| Formula | Case | Theory | Nearest-neighbor Al–As distance (4 As atoms) [angstrom] |
|---|---|---|---|
| ZB indium arsenide | aluminum-for-indium substitution, electrically neutral | DFT-PBEsol | 2.50 |